DFT results

When O trapped at a vacancy of Mo in MoP (space group P-6m2) (O next to 2 Mo and 4 P, including the vacancy's formation, O taken from H2O with release of H2, removed Mo referred to the pure element) is calculated with r2SCAN (remark: not checked against measurements), the heat of solution without zero-point correction is 4.13 eV and the E<sub>sol</sub> (with ZPE) is 3.90 eV.
When the phosphorus interstitial (P<sub>i</sub>) in trinickel aluminide (space group Pm-3m, no. 221) (most favorable position, P 6-fold coordinated by Ni, with respect to P in gaseous P2) is calculated with PBEsol on rescaled r²SCAN geometries (remark: not checked against measurements; run without spin, though r2SCAN would give the crystal moments), the heat of solution without zero-point correction is -1.03 eV and the zero-point-corrected dissolution energy (zero-point term from r²SCAN) is -0.97 eV.
When a lanthanum-on-silicon substitution (LaSi) in titanium disilicide (space group Cmcm, no. 63) (most favorable crystallographically distinct site, rich conditions limited only by the pure elements or spontaneous vacancies, no other intermetallics or compounds included) is calculated with PBEsol on r²SCAN geometries (remark: not checked against measurements), the solution energy of La under Ti-rich conditions, relative to bulk La is 2.85 eV and the solution energy of La under Si-rich conditions, relative to bulk La is 3.86 eV.
When one N2 molecule in TiO<sub>2</sub> with an amorphous structure (lowest-energy interstitial site of one cell, centre 2.21 Å from the nearest pristine host atom, shortest contact with the host N···O 2.34 Å) is calculated with r²SCAN+rVV10 (remark: not checked against measurements; a learned potential made the glass), the incorporation energy E<sub>inc</sub> (free-gas reference, negative means bound) is 1.07 eV and the change in zero-point energy on dissolution is 0.07 eV.
When an extra Ti atom in silicon-rich hydrogenated amorphous silicon nitride (SiN:H) with 13% H (charge +3, Fermi level at mid-gap, mean over cells' lowest sites) is calculated with r2SCAN (remark: not checked against measurements; the glass is a bond-switching model; the guest binds to a flaw of the glass in some cells), the solution energy relative to bulk Ti is 3.61 eV and the E<sub>sol</sub> (ref. free Ti atom) is -1.03 eV.
We ran RPBE on r²SCAN geometries on a rhenium-on-silicon substitution (ReSi) in tantalum disilicide (space group P6<sub>2</sub>22, no. 180) (remark: not checked against measurements) and found that its defect formation energy of dissolved Re, chemical potentials fixed by bulk Re and bulk Si is 2.16 eV.
We ran r2SCAN on an extra Zn atom in amorphous Zr2Al2O7 (charge 0, mean over cells' lowest sites) (remark: not checked against measurements; a learned potential made the glass; charge or spin leaves the guest in some cells) and found that its solution energy relative to bulk Zn is 2.04 eV and its E<sub>sol</sub> (ref. free Zn atom) is 0.56 eV.
We ran HSE06 on r²SCAN geometries on the Ge interstitial defect in hydrogenated amorphous silicon nitride with excess Si (SiN:H, 13 at.% H) (charge state +1, E<sub>F</sub> at midgap, averaged over the lowest-energy site of each cell) (remark: not checked against measurements; the glass is a bond-switching model; an electronic state is unsure) and found that its E<sub>sol</sub> (ref. free Ge atom) is -1.30 eV.
When magnesium interstitial in amorphous Si<sub>4</sub>O<sub>5</sub>N<sub>2</sub> (q = 0, average of the lowest-energy sites of the cells) is calculated with DD-PBE0 on r²SCAN geometries (remark: not checked against measurements; a learned potential made the glass; this method may prefer other sites), the E<sub>sol</sub> (ref. free Mg atom) is -1.85 eV.
When the osmium interstitial (Os<sub>i</sub>) in Ta<sub>4</sub>N<sub>5</sub> (space group I4/m, no. 87) is calculated with RPBE on r²SCAN geometries (remark: not checked against measurements), the solution energy of Os relative to bulk Os is 4.96 eV.
When a tin-on-aluminum substitution (SnAl) in niobium trialuminide (space group I4/mmm, no. 139) (most favorable crystallographically distinct site, rich conditions limited only by the pure elements or spontaneous vacancies, no other intermetallics or compounds included) is calculated with r2SCAN (remark: not checked against measurements), the solution energy of Sn under Nb-rich conditions, relative to bulk Sn is 0.19 eV and the solution energy of Sn under Al-rich conditions, relative to bulk Sn is 0.83 eV.
When Rh on Ta's site in TaN (space group P-6m2) (rich limits set by the pure elements or spontaneous vacancies, ignoring other compounds) is calculated with r2SCAN (remark: not checked against measurements), the solution energy of Rh under Ta-rich conditions, relative to bulk Rh is 3.77 eV and the solution energy of Rh under N-rich conditions, relative to bulk Rh is 1.12 eV.
We ran PBEsol on r²SCAN geometries on indium interstitial in amorphous Mo<sub>2</sub>C (relaxation started from the biggest holes in the network, averaged over sites) (remark: not checked against measurements; a learned potential made the glass) and found that its solution energy relative to bulk In is 2.02 eV.
We ran r2SCAN on a rhodium-on-boron substitution (RhB) in niobium diboride (space group P6/mmm, no. 191) (remark: not checked against measurements; the ideal crystal is unstable in this method) and found that its defect formation energy of dissolved Rh, chemical potentials fixed by bulk Rh and bulk B is 1.58 eV.
We ran RPBE on r²SCAN geometries on the sodium interstitial (Na<sub>i</sub>) in zirconium disilicide (space group Cmcm, no. 63) (remark: not checked against measurements; it pushes an atom of Si off its site) and found that its solution energy of Na relative to bulk Na is 4.41 eV.
We ran RPBE on r²SCAN geometries on a tin-on-carbon substitution (SnC) in molybdenum hemicarbide (space group Pbcn, no. 60) (remark: not checked against measurements) and found that its Sn impurity formation energy, referenced to bulk Sn and diamond is 7.41 eV.
When one triplet O2 molecule in Y<sub>2</sub>O<sub>3</sub> with an amorphous structure (most stable location in one simulation box, center-to-nearest-atom distance in undisturbed glass: 2.32 Å, shortest O···O contact: 2.40 Å) is calculated with rev-vdW-DF2 on r²SCAN+rVV10 geometries (remark: not checked against measurements; a learned potential made the glass; bonds of the glass change; the search can miss sites where the gas takes an electron or reacts; the gas is partly an ion, which semilocal DFT favours; some of the gas's spin passes to the glass), the incorporation energy E<sub>inc</sub> (free-gas reference, negative means bound) is 0.49 eV.
When a germanium-on-nitrogen substitution (GeN) in dimolybdenum nitride (space group I4<sub>1</sub>/amd, no. 141) is calculated with r2SCAN (remark: not checked against measurements; the host's order may not be its lowest; the perfect host can distort, which makes this less sure; the ideal crystal is unstable in this method), the E<sub>sol</sub>(Ge) vs. bulk Ge and N<sub>2</sub> is 4.75 eV.
We ran PBEsol on r²SCAN geometries on an iron-on-platinum substitution (FePt) in platinum dialuminide (space group Fm-3m, no. 225) (element-rich limits at μ<sub>i</sub> = μ<sub>i</sub>(pure element) or where a vacancy formation energy reaches zero, other compounds neglected) (remark: not checked against measurements) and found that its solution energy of Fe under Pt-rich conditions, relative to bulk Fe is 2.59 eV and its solution energy of Fe under Al-rich conditions, relative to bulk Fe is -0.01 eV.
We ran RPBE on r²SCAN geometries on boron interstitial in amorphous Ti<sub>42</sub>C<sub>17</sub>N<sub>41</sub> (relaxation started from the biggest holes in the network, averaged over sites) (remark: not checked against measurements; a learned potential made the glass) and found that its solution energy relative to bulk B is -0.03 eV.
We ran PBEsol on r²SCAN geometries on a silver-on-niobium substitution (AgNb) in niobium mononitride (space group P-6m2, no. 187) (remark: not checked against measurements) and found that its defect formation energy of dissolved Ag, chemical potentials fixed by bulk Ag and bulk Nb is 4.92 eV.
When a scandium-on-aluminum substitution (ScAl) in Ru<sub>2</sub>Al<sub>3</sub> (space group I4/mmm, no. 139) (most stable of the symmetry-inequivalent sites) is calculated with optB86b-vdW on r²SCAN geometries (remark: not checked against measurements), the defect formation energy of dissolved Sc, chemical potentials fixed by bulk Sc and bulk Al is -0.07 eV.
We ran PBEsol on r²SCAN geometries on V on Si's site in Ni3Si (space group Pm-3m) (remark: not checked against measurements) and found that its defect formation energy of dissolved V, chemical potentials fixed by bulk V and bulk Si is 1.12 eV.
We ran RPBE on r²SCAN geometries on an iridium-on-palladium substitution (IrPd) in dipalladium silicide (space group P-62m, no. 189) (most stable of the symmetry-inequivalent sites) (remark: not checked against measurements) and found that its defect formation energy of dissolved Ir, chemical potentials fixed by bulk Ir and bulk Pd is 0.24 eV.
We ran PBEsol on r²SCAN geometries on a cobalt-on-carbon substitution (CoC) in zirconium monocarbide (space group Fm-3m, no. 225) (element-rich limits at μ<sub>i</sub> = μ<sub>i</sub>(pure element) or where a vacancy formation energy reaches zero, other compounds neglected) (remark: not checked against measurements) and found that its solution energy of Co under Zr-rich conditions, relative to bulk Co is 3.51 eV and its solution energy of Co under C-rich conditions, relative to bulk Co is 4.48 eV.
When a molybdenum-on-silicon substitution (MoSi) in dinickel silicide (space group Pnma, no. 62) (element-rich limits at μ<sub>i</sub> = μ<sub>i</sub>(pure element) or where a vacancy formation energy reaches zero, other compounds neglected) is calculated with PBEsol on r²SCAN geometries (remark: not checked against measurements), the solution energy of Mo under Ni-rich conditions, relative to bulk Mo is 1.10 eV and the solution energy of Mo under Si-rich conditions, relative to bulk Mo is 2.98 eV.
We ran RPBE on rescaled r²SCAN geometries on P trapped at a vacancy of Ir in IrSi (space group Pnma) (P next to 5 Ir, one Si atom moved from its own site to a site of Ir, including the vacancy's formation, P taken from P2 gas, removed Ir referred to the pure element) (remark: not checked against measurements) and found that its heat of solution without zero-point correction is 1.20 eV and its zero-point-corrected dissolution energy (zero-point term from r²SCAN) is 1.24 eV.
When a gallium-on-carbon substitution (GaC) in hafnium monocarbide (space group Fm-3m, no. 225) (element-rich limits at μ<sub>i</sub> = μ<sub>i</sub>(pure element) or where a vacancy formation energy reaches zero, other compounds neglected) is calculated with r2SCAN (remark: not checked against measurements), the solution energy of Ga under Hf-rich conditions, relative to bulk Ga is 2.68 eV and the solution energy of Ga under C-rich conditions, relative to bulk Ga is 4.12 eV.
When a cadmium-on-ruthenium substitution (CdRu) in ruthenium monoaluminide (space group Pm-3m, no. 221) is calculated with r2SCAN (remark: not checked against measurements), the defect formation energy of dissolved Cd, chemical potentials fixed by bulk Cd and bulk Ru is 0.97 eV.
We ran RPBE on r²SCAN geometries on a hafnium-on-vanadium substitution (Hf<sub>V</sub>) in vanadium mononitride (space group P-6m2, no. 187) (remark: not checked against measurements) and found that its defect formation energy of dissolved Hf, chemical potentials fixed by bulk Hf and bulk V is 0.93 eV.
When gallium interstitial in amorphous La<sub>2</sub>O<sub>3</sub> (charge state +1, E<sub>F</sub> at midgap, averaged over the lowest-energy site of each cell) is calculated with r²SCAN+rVV10 on r²SCAN geometries (remark: not checked against measurements; a learned potential made the glass; the glass settled further in some cells; charge or spin leaves the guest in some cells), the solution energy relative to bulk Ga is -0.20 eV and the E<sub>sol</sub> (ref. free Ga atom) is -3.23 eV.
We ran PBEsol on r²SCAN geometries on a cadmium-on-aluminum substitution (CdAl) in Mo<sub>3</sub>Al (space group Pm-3n, no. 223) (element-rich limits at μ<sub>i</sub> = μ<sub>i</sub>(pure element) or where a vacancy formation energy reaches zero, other compounds neglected) (remark: not checked against measurements) and found that its solution energy of Cd under Mo-rich conditions, relative to bulk Cd is 1.24 eV and its solution energy of Cd under Al-rich conditions, relative to bulk Cd is 2.19 eV.